DFT results

Formula	Space group	Method	Result
Mg₂Rh₂B	Cmmm	DFT-r2SCAN	mean Bader effective charge Q_B of Mg 1.58 e; mean Bader effective charge Q_B of Rh -1.45 e; mean Bader effective charge Q_B of B -0.25 e
SrSn₂Br₆·5H₂O	C2/c	r²SCAN+rVV10	mean Bader effective charge Q_B of Sr 1.70 e; mean Bader effective charge Q_B of Sn 1.19 e; mean Bader effective charge Q_B of O -1.23 e; mean Bader effective charge Q_B of H 0.60 e; mean Bader effective charge Q_B of Br -0.65 e
Na₂Ag₂CdCl₆	C2/m	DFT-r2SCAN	mean Bader effective charge Q_B of Na 0.88 e; mean Bader effective charge Q_B of Ag 0.63 e; mean Bader effective charge Q_B of Cd 1.21 e; mean Bader effective charge Q_B of Cl -0.71 e
La3Au2Sn2	C2/m	DFT-r2SCAN	mean Bader effective charge Q_B of La 1.49 e; mean Bader effective charge Q_B of Au -1.09 e; mean Bader effective charge Q_B of Sn -1.15 e
YCu₂Al₉	I4₁/amd	DFT-r2SCAN	mean Bader effective charge Q_B of Y 1.60 e; mean Bader effective charge Q_B of Cu -1.96 e; mean Bader effective charge Q_B of Al 0.26 e
La₂Au₃ZnGa₄	P4̄m2	DFT-r2SCAN	mean Bader effective charge Q_B of La 1.62 e; mean Bader effective charge Q_B of Au -1.27 e; mean Bader effective charge Q_B of Zn -0.09 e; mean Bader effective charge Q_B of Ga 0.16 e
CuPt-type InGaP₂	-	DFT-r2SCAN	mean Bader effective charge Q_B of In 0.95 e; mean Bader effective charge Q_B of Ga 0.92 e; mean Bader effective charge Q_B of P -0.93 e
orthorhombic thulium orthochromite	-	r²SCAN+U	mean Bader effective charge Q_B of Tm 2.20 e; mean Bader effective charge Q_B of Cr 1.85 e; mean Bader effective charge Q_B of O -1.35 e